Task: estimate the r2SCAN+rVV10 result for Au1 Cl6 Hg1 K2 (space group C2/m).
Answer: net moment 0.00 μB/atom

Task: estimate the r2SCAN+U result for Mg1 Mo2 O10 P2 (space group P-1).
Answer: net moment 0.00 μB/atom